First-principles data

A Cl atom (in BCl2; bonded to B, and to Co of the surface; one of 2 alike) of the adsorbed product of the step BCl3 → BCl2* + Cl* on Co(0001) (clean surface) (1.19 nm⁻² coverage) was studied in PBEsol ΔSCF on r²SCAN+rVV10 geometries (remark: not checked against measurements; the product may have lower forms), where its core-level Cl 2p3/2 binding-energy shift (relative to Cl bonded to B in gaseous BCl3, after adding the adsorbate-free surface's work function) equals -2.65 eV. A Cl atom (in ClMoO2; bonded to Mo) of the adsorbed product of the step C-H* + MoO2Cl2 → C-MoO2Cl* + HCl on diamond(111)-H, every outermost C atom singly capped by H (1.14 nm⁻² coverage) was studied in PBEsol ΔSCF on r²SCAN+rVV10 geometries (remark: not checked against measurements; the product may have lower forms; less sure, as electrons probably drifted into a level that the hole pulls down), where its core-level Cl 2p3/2 binding-energy shift (relative to Cl bonded to Mo in gaseous MoO2Cl2) equals -3.02 eV. A Cl atom (in Cl3Si; bonded to Si; one of 2 alike) of reacted SiHCl3 (split into Cl3Si (on Pt) and H (on Pt)) on Pt(111) (clean surface) (0.94 nm⁻² coverage) was studied in PBEsol ΔSCF on r²SCAN+rVV10 geometries (remark: not checked against measurements; other products may be lower), where its core-level Cl 2p3/2 binding-energy shift (relative to Cl bonded to Si in gaseous SiHCl3, after adding the adsorbate-free surface's work function) equals -1.99 eV. A Cl atom (bonded to Ta, and to In of the surface) of intact adsorbed TaCl5 on amorphous InGaZnO4 with 6.9 OH per nm² (coverage 0.86 per nm²) was studied in PBEsol ΔSCF on r²SCAN+rVV10 geometries (remark: not checked against measurements; one small patch, and a learned potential made the glass; the surface is metastable, as it has a lower form; at best metastable, as a reacted form is lower; a bond of the surface opens), where its core-level Cl 2p3/2 binding-energy shift (relative to Cl bonded to Ta in gaseous TaCl5, a mean over 5 such atoms) equals -2.29 eV. A Cl atom (bonded to Ge, and to Ni of the surface; one of 2 alike) of intact adsorbed GeCl4 on pristine (010) facet of Pnma NiSi (smallest lattice constant b) (0.89 nm⁻² coverage) was studied in r²SCAN ΔSCF on r²SCAN+rVV10 geometries (remark: not checked against measurements; the thin slab distorts; the surface is metastable, as it has a lower form; partly dissociated, with a bond stretched by over 18%; at best metastable, as a reacted form is lower), where its core-level Cl 2p3/2 binding-energy shift (relative to Cl bonded to Ge in gaseous GeCl4, after adding the adsorbate-free surface's work function) equals -3.90 eV, its initial-state part of the Cl 2p3/2 shift (relative to Cl bonded to Ge in gaseous GeCl4, after adding the adsorbate-free surface's work function) equals -1.08 eV and its final-state (screening) part of the Cl 2p3/2 shift (relative to Cl bonded to Ge in gaseous GeCl4, after adding the adsorbate-free surface's work function) equals -2.82 eV. A Cl atom (in Cl5W; bonded to W; Cl-W 2.27 Å; one of 3 alike) of reacted WCl6 (split into Cl5W (on Hf and O) and Cl (on Hf)) on amorphous HfO2 with 6.7 OH per nm² (coverage 0.84 per nm²) was studied in PBEsol ΔSCF on r²SCAN+rVV10 geometries (remark: not checked against measurements; one small patch, and a learned potential made the glass; other products may be lower; less sure, as electrons probably drifted into a level that the hole pulls down), where its core-level Cl 2p3/2 binding-energy shift (relative to Cl bonded to W in gaseous WCl6) equals -1.55 eV. Within RPBE ΔSCF on r²SCAN+rVV10 geometries, a Cl atom (bonded to W, and to Ta of the surface; Cl-W 2.43 Å, Cl-surface Ta 2.41 Å; one of 2 alike) of intact adsorbed WCl5 on adsorbate-free cubic-phase TaN(100) with structural distortion (0.65 nm⁻² coverage) (remark: not checked against measurements; the thin slab distorts; the surface is metastable, as it has a lower form; the slab is probably too thin, so it may be 0.4 eV off) is found to have a core-level Cl 2p3/2 binding-energy shift (relative to Cl bonded to H in gaseous HCl, after adding the adsorbate-free surface's work function) of -4.70 eV. A Cl atom (bonded to Al, and to Ga of the surface) of intact adsorbed AlMe2Cl on bare GaAs(110) (coverage 0.74 per nm²) was studied in PBEsol ΔSCF on r²SCAN+rVV10 geometries (remark: not checked against measurements), where its core-level Cl 2p3/2 binding-energy shift (relative to Cl bonded to Al in gaseous AlMe2Cl) equals -1.37 eV.